At the DFT (r2SCAN) level, an O atom (bonded to 1 In and 2 Ga; 3.44 Å from the defect) at an O vacancy holding one H (charge +1; as H on metal; the missing O was bonded to 3 In and 1 Zn; nearest metals Zn at 1.8 Å, In at 2.2 Å, In at 2.3 Å, In at 2.5 Å and Zn at 3.0 Å) in non-crystalline InGaZnO4 (remark: such values missed their lab check; a learned potential made the glass) shows a quadrupole coupling C_Q of ¹⁷O of 4.50 MHz and a field-gradient asymmetry η of 0.52.